crystal & system & theory & local magnetic moment in the atomic spheres of the S at 92.17 fs [μB] \\
\hline
rearranged form of bare monoclinic HfO2(001), then modified (O replaced by S: 2.8 per nm²) & recoil ejection of S from the surface, kick along the outward normal to the S atom, which has 2 S-Hf bonds to the surface and is outermost, 1.06 nm² cell at 0 K, one trajectory after a recoil of 8.662 eV & r2SCAN molecular dynamics & 0.94 \\